DFT results

When Tc6N (P-31m) is calculated with DFT (r2SCAN), the E_form is -0.05 eV atom⁻¹. We ran DFT-PBEsol on BiCrSiO5 (C2/c) and found that its V/N is 11.6 Å3/atom. We ran r²SCAN+rVV10 on TlPt2S3 (P-3m1) and found that its bulk modulus K is 43 GPa. When sodium oxalate (Immm) is calculated with hybrid DFT (HSE06), the computed E_g is 4.52 eV.